Calculated properties

Within HSE06-D3(BJ) on r2SCAN+rVV10 geometries, a bilayer of α-In2Se3-type In2S3 (fourfold side down) on α-In2Se3-type In2S3 (fourfold side up) in AcBbA AbBcA stacking (compressive normal stress of 4 GPa across the layers, letters run bottom to top, capital letters denote anions) (remark: not checked against measurements; a layer's own planes slip at some shifts, so it may keep its form only by symmetry; sensitive to the layer spacing, which this method didn't relax) is found to have an energy (enthalpy) relative to AcBbA BcCaB stacking of 364.31 meV per unit cell.